First-principles data

Crystal & Symmetry & System & Method & Result \\
\hline
ordered Mo$_{0.75}$W$_{0.25}$S$_2$ & - & 2D sheet, biaxially strained in plane by +1.6% & HSE06@PBE & calculated band gap 1.9 eV \\
Co$_3$Fe$_2$ & C2/m & - & DFT (PBEsol) & density 8.934 g/cm³; mean distance to the nearest neighbour 2.449 Å; lattice constant a 7.832 Å; lattice constant b 3.482 Å; lattice constant c 5.537 Å; β of the conventional cell 134.7 ° \\